DFT results

With HSE06 (relaxed in HSE06), we obtain for amorphous gallium zinc oxide (2:1 Ga:Zn) with one O replaced by Cl (O site originally coordinated by three Ga at 1.87, 1.90 and 1.94 Å, Fermi level at the CBM, relative to ½Cl2 and ½O2) (remark: a learned potential made the glass; not checked against measurements; one site in one model) a formation energy (charge +1) of 3.06 eV and a formation energy (charge -1) of 3.28 eV. Calculations on CH2CHCHCH2O adsorbed on Ru(10-11) with rev-vdW-DF2 (remark: this method missed its lab check) yield a formation energy (against CH4(g), H2O(g) and H2(g)) of 2.12 eV. Calculations on Mo(CH2CHCH2)(CO) on Mo(111) with optB88-vdW//rev-vdW-DF2 (remark: the same calculation in rev-vdW-DF2 missed its lab check) yield a formation energy (against Mo(s), CH4(g), H2O(g) and H2(g)) of 2.36 eV. Calculations on atomic C adsorbed on Si/Ti-terminated C54-TiSi2(131) (axes a < b < c) with optB88-vdW//rev-vdW-DF2 (remark: the same calculation in rev-vdW-DF2 missed its lab check; the surface itself rearranges) yield a formation energy (against CH4(g) and H2(g)) of 1.64 eV. Calculations on interstitial O in amorphous In-Ga-Zn-O with an In:Ga:Zn atomic ratio of 3:2:1 (site hosting a peroxo group at defect charge 0, each O bound to two In (2.12, 2.18 Å for one and 2.19, 2.25 Å for the other), Fermi level at the bottom of the conduction band, with respect to 1/2 O2) with DD-PBE0 (remark: a learned potential made the glass; not checked against measurements, and a related check on crystals missed; one site in one model) yield a formation energy (charge 0) of 0.62 eV and a formation energy (charge -2) of -1.31 eV. Calculations on SiH adsorbed on Si-terminated IrSi(011) (axes b < a < c) with rev-vdW-DF2 (remark: this method missed its lab check) yield a formation energy (against SiH4(g) and H2(g)) of -0.96 eV. Calculations on Ir(cyclo[CCH2CH2CHCHCH2CH2CH])(MeCp) adsorbed on Ir(211) with optB88-vdW//rev-vdW-DF2 (remark: the same calculation in rev-vdW-DF2 missed its lab check; some starts fell apart, so it may be short-lived) yield a formation energy (against Ir(s), CH4(g) and H2(g)) of 9.93 eV. Calculations on CuO(hfac)/Cu(111) (hfac: hexafluoroacetylacetonate) with RPBE//rev-vdW-DF2 (remark: the same calculation in rev-vdW-DF2 missed its lab check) yield a formation energy (against Cu(s), H2O(g), CH4(g), HF(g) and H2(g)) of 12.94 eV. Calculations on atomic Si adsorbed on Ni/Si-terminated NiSi(010) (axes b < a < c) with rev-vdW-DF2 (remark: this method missed its lab check) yield a formation energy (against SiH4(g) and H2(g)) of -0.50 eV. With HISS, we obtain for a substitutional nitrogen impurity (N_O) in low-density (4.75 g cm⁻³) amorphous InGaZnO4 (parent site O, CN = 3: Ga 1.82 Å, In 2.07 Å, In 2.17 Å, Fermi level: CBM, references: ½N2, ½O2) (remark: a learned potential made the glass; not checked against measurements, and a related check on crystals missed; one site in one model) a formation energy (charge +1) of 7.11 eV and a formation energy (charge -1) of 4.20 eV. With r2SCAN+rVV10//rev-vdW-DF2, we obtain for O_ad on Cp/Rh(211) with a Cp surface density of 1.7 nm⁻² (cell cross-section 1.78 nm^2) (remark: the same calculation in rev-vdW-DF2 missed its lab check on clean surfaces; the search may have missed a lower arrangement of the layer; the slab's lower magnetic state isn't used) a formation energy (against H2O(g) and H2(g)) of 0.03 eV. Calculations on CH2C on the Si-terminated (111) surface of CoSi2 with r2SCAN+rVV10//rev-vdW-DF2 (remark: the same calculation in rev-vdW-DF2 missed its lab check) yield a formation energy (against CH4(g) and H2(g)) of 3.03 eV.